DFT results

ordered Ge$_{1.5}$Si$_{1.5}$N$_{4}$ (P-6), under uniaxial strain of +3% in the [1-100] direction, other dimensions fixed | HSE06 | computed E$_{g}$ 4.3 eV
marcasite-type CoSb$_{2}$ | PBEsol | lattice parameter a 5.546 Å | b lattice parameter 6.329 Å | lattice parameter c 3.346 Å | mass density 8.552 g cm⁻³ | average nearest-neighbor distance ⟨d$_{NN}$⟩ 2.516 Å | shortest interatomic distance involving Co 2.516 Å; vs experiment: CoSb2 (P21/c): density 8.34 g/cm³ (300 K)
Ga$_{3}$Sc$_{2}$AlPN$_{5}$ (P3), ε$_{biax}$ = +3% in the (11-20) plane | PBEsol | average volume per atom 14 Å3/atom
Ga$_{5}$AlSbAs$_{5}$ (Pm) | GFN1-xTB (tight binding) | lowest zone-centre optic mode frequency (negative when imaginary) 19.75 cm⁻¹
PtNi2GeSi2 (Pm), on the lattice of CoNi2GeSi2 | PBEsol | average nearest-neighbor distance ⟨d$_{NN}$⟩ 2.323 Å | avg. 1NN shell distance (Pt site) 2.515 Å
MnFeCoNi$_{9}$ (P4mm) | PBE | magnetic moment 1.1 μB per atom
Ga3AlP4 (R3m), -1.2% biaxial strain in the (0001) plane | revTPSS | computed E$_{g}$ 1.4 eV
HfSSe (C2/m), +2.25% shear strain between [010] and [001] | PET-OMAD-S+D3(BJ) (machine-learned potential) (remark: without LO-TO splitting) | ω$_{max}$(Γ) 308 cm⁻¹
L10 NiFe, ε$_{biax}$ = +1% in the (001) plane | SevenNet-l3i5 (machine-learned potential) | strain-induced change in total energy 1.334 meV per atom | ⟨σ$_{∥}$⟩ (tension positive) 1.829 GPa
Ti$_{3}$Pt$_{3}$Ge$_{2}$Si (P3m1), ε$_{biax}$ = -0.5% in the (0001) plane | GLLB-SC | computed direct gap E$_{g}$,dir 1.953 eV
TlAlF$_{4}$ (I4/mcm), biaxially strained by +1.5% in the (110) plane, cell otherwise fixed | PW91 | average electron effective mass 0.54 m₀
wurtzite InN (P63mc) | rSCAN (remark: doubtful: so small a gap may close between the k-points) | computed E$_{g}$ 0.1 eV; vs experiment: band gap 0.7 eV (approximate)
Ba$_{2}$SnTiO$_{6}$ (Fm-3m), uniaxial strain ε = +1% along [001] | PBEsol | strain-induced change in total energy 0.893 meV per atom | uniaxial normal stress (compression negative) 2.307 GPa
ordered Sn$_{0.25}$Si$_{0.25}$Ge$_{0.5}$ (R3m), uniaxial strain ε = +0.8% along [0001] | PET-MAD-S 1.6 (machine-learned potential) | strain-induced change in total energy 0.527 meV per atom | uniaxial normal stress (compression negative) 0.856 GPa
beta-Y2Si2O7 (C2/m) | LDA (remark: doubtful: it includes the strain energy of another functional's geometry) | enthalpy of formation -3.6 eV/atom
HfZr2TiSi4 (Pm), -2% biaxial strain in the (001) plane | r2SCAN | strain-induced change in total energy 14.62 meV per atom | ⟨σ$_{∥}$⟩ (tension positive) -7.162 GPa